Computed values

Compound; Space group; Functional; Result
LaMnN2; #59; r2SCAN; "N 2p electron count per atom (filled states) 4.1; centre of gravity of the occupied N 2p states with respect to the top of the valence band -2.88 eV"
Sr2NdCu2GaO7; #46; r²SCAN+U; "Ga 4p electron count per atom (filled states) 0.8; centre of gravity of the occupied Ga 4p states with respect to the top of the valence band -3.16 eV; O 2p electron count per atom (filled states) 5.1; centre of gravity of the occupied O 2p states with respect to the top of the valence band -2.32 eV"
YFe4Sb12; #204; r2SCAN; "Sb 5p electron count per atom (filled states) 3.3; band center ε_5p − E_F of occupied Sb states -3.29 eV"
TaMn3Rh4; #123; r2SCAN; "Ta 5d electron count per atom (filled states) 3.7; band center ε_5d − E_F of occupied Ta states -3.58 eV; Mn 3d electron count per atom (filled states) 5.5; band center ε_3d − E_F of occupied Mn states -2.85 eV; Rh 4d electron count per atom (filled states) 8.4; band center ε_4d − E_F of occupied Rh states -3.00 eV"
LuCoGe; #62; r2SCAN; "Lu 5d electron count per atom (filled states) 2.3; band center ε_5d − E_F of occupied Lu states -2.87 eV; Lu 4f electron count per atom (filled states) 14; band center ε_4f − E_F of occupied Lu states -4.61 eV; Co 3d electron count per atom (filled states) 7.9; band center ε_3d − E_F of occupied Co states -1.96 eV"
La6Ir3As; #11; r2SCAN; "As 4s electron count per atom (filled states) 1.6; band center ε_4s − E_F of occupied As states -10.42 eV; As 4p electron count per atom (filled states) 3.8; band center ε_4p − E_F of occupied As states -2.43 eV"
Cu2HgSnTe2S2; #5; r²SCAN+rVV10; "Cu 3d electron count per atom (filled states) 9.8; band center ε_3d − E_F of occupied Cu states -2.23 eV; Hg 5d electron count per atom (filled states) 10; band center ε_5d − E_F of occupied Hg states -7.42 eV; Sn 5s electron count per atom (filled states) 1.4; band center ε_5s − E_F of occupied Sn states -8.51 eV"
PdNb3S6; P6322; r2SCAN; "Pd 4d electron count per atom (filled states) 8.9; band center ε_4d − E_F of occupied Pd states -3.29 eV; Nb 4d electron count per atom (filled states) 4.1; S 3p electron count per atom (filled states) 4.4; band center ε_3p − E_F of occupied S states -4.01 eV"
Ba3BiO; Pm-3m; r²SCAN+rVV10; "O 2p electron count per atom (filled states) 5.3; band center ε_2p − E_F of occupied O states -4.43 eV"
Mn3Pd12Sb; #123; r2SCAN; "Sb 5p electron count per atom (filled states) 3.0; band center ε_5p − E_F of occupied Sb states -4.91 eV"
RbIr(PO4)2; #148; r2SCAN; "Rb 4p electron count per atom (filled states) 6.0; band center ε_4p − E_F of occupied Rb states -8.62 eV; Ir 5d electron count per atom (filled states) 6.4; band center ε_5d − E_F of occupied Ir states -4.22 eV; P 3p electron count per atom (filled states) 1.1; band center ε_3p − E_F of occupied P states -5.90 eV"
CsKBi2O4; C2; r2SCAN; "Bi 6p electron count per atom (filled states) 1.6; centre of gravity of the occupied Bi 6p states with respect to the top of the valence band -2.90 eV; O 2p electron count per atom (filled states) 5.1; centre of gravity of the occupied O 2p states with respect to the top of the valence band -1.87 eV"
Fe19Ge12; #5; r2SCAN; "Fe 3d electron count per atom (filled states) 6.8; band center ε_3d − E_F of occupied Fe states -2.85 eV; Ge 4s electron count per atom (filled states) 1.5; band center ε_4s − E_F of occupied Ge states -9.45 eV; Ge 4p electron count per atom (filled states) 3.1; band center ε_4p − E_F of occupied Ge states -4.12 eV"
Zr5Si2Sb2; #64; r2SCAN; "Zr 4d electron count per atom (filled states) 3.2; band center ε_4d − E_F of occupied Zr states -2.19 eV; Si 3p electron count per atom (filled states) 3.0; band center ε_3p − E_F of occupied Si states -3.25 eV; Sb 5s electron count per atom (filled states) 1.5; band center ε_5s − E_F of occupied Sb states -10.08 eV"
BaRh3Cu2; #191; r2SCAN; "Ba 5p electron count per atom (filled states) 6.0; band center ε_5p − E_F of occupied Ba states -12.44 eV; Rh 4d electron count per atom (filled states) 8.4; band center ε_4d − E_F of occupied Rh states -1.99 eV; Cu 3d electron count per atom (filled states) 9.7; band center ε_3d − E_F of occupied Cu states -2.68 eV"
Y2Ni3PdGe4; #115; r2SCAN; "Ge 4s electron count per atom (filled states) 1.4; band center ε_4s − E_F of occupied Ge states -9.26 eV; Ge 4p electron count per atom (filled states) 3.0; band center ε_4p − E_F of occupied Ge states -3.57 eV"